Fluorine-site sulfur (SF) in alpha-quartz BeF$_{2}$ in P3$_{1}$21, #152 (1 out of 18) was studied in DFT (r2SCAN), where its average distance from the impurity site to the 2 nearest atoms equals 2.109 Å. Within DFT (PBE), In substituting for Hg in cinnabar HgTe in P3121 (1 in 12) (remark: doubtful) is found to have an average distance from the impurity site to the 2 nearest atoms of 2.883 Å. S substituting for O in Sr2MgReO6 in Fm-3m (1 in 24) was studied in DFT (PBE), where its average distance from the impurity site to the 2 nearest atoms equals 2.275 Å and its ΔV/V (per-atom volumes) equals 3.941 %. Carbon-site phosphorus (PC) in Na$_{5}$C$_{3}$N$_{6}$ in Im$\bar{3}$m, #229 (1 out of 6) was studied in DFT (PBE), where its average distance from the impurity site to the 2 nearest atoms equals 1.513 Å and its ΔV/V (per-atom volumes) equals 4.078 %.